Calculated properties

LiSrPO4 (P61) was studied in r²SCAN, where its maximum phonon frequency equals 1115 cm^-1, its frequency of the uppermost LO branch as q → 0 equals 1115 cm^-1, its arithmetic mean of the phonon frequencies equals 455 cm^-1, its Debye temperature θD from the average phonon frequency equals 873 K, its largest phonon DOS gap equals 295 cm^-1 and its ZPVE equals 84.6 meV per atom. Within r²SCAN + spin-orbit coupling, holes in Ag2SiTe3 (Cc) (remark: The undoped crystal's own electrons and holes change the coefficient by 10 μV/K or more up to 10¹⁸ per cm³ at 600 K and up to 10¹⁹ at 900 K, and the second set's often at heavier doping and lower temperature too. Those values hang on the gap, and on giving electrons and holes the same relaxation time. r2SCAN usually makes a gap too narrow. HSE06 gives these bands a gap of 0.94 eV) is found to have a thermopower S with 1e+18 carriers/cm³ at 900 K of 38 uV/K, a thermopower S with 1e+19 carriers/cm³ at 900 K of 424 uV/K, a thermopower S with 1e+20 carriers/cm³ at 900 K of 273 uV/K and a thermopower S with 1e+21 carriers/cm³ at 900 K of 110 uV/K.